Simulation summary

Mg₃IrO₆ [No. 148]
functional: r2SCAN
largest local moment: 1.18 μ_B
magnetization: 0.00 T
energy gain of the FM state over the most stable alternative spin configuration: -60 meV per magnetic atom

full-Heusler Ni₂ZrIn
functional: r2SCAN
modulus of elasticity in shear: 59 GPa
Young's modulus: 157 GPa

Ba₅In₄Te₄S₇ [No. 44]
functional: a photodiode's simulation (drift-diffusion, with HSE06's gap and AMSET on r²SCAN's bands)
photodiode f_3dB: 3.04 GHz
bandwidth-efficiency product: 3.04 GHz
saturation current density J_sat: 160.2 A/cm²
QE at 355 nm: 100 %

Ca3N [P-3m1]
functional: PBEsol
cell volume per atom: 27 A^3/atom